Computed values

NaAgClBr (R3m), -1.5% isotropic strain within the (0001) plane by RPBE → V/N 26.1 A^3/atom
SrZn$_{2}$Sb$_{2}$ (P$\bar{3}$m1), cell parameters taken from CaZn$_{2}$Sb$_{2}$ by PBEsol (remark: doubtful) → density of states within about 0.2 eV of the Fermi energy 0.032 states/eV per atom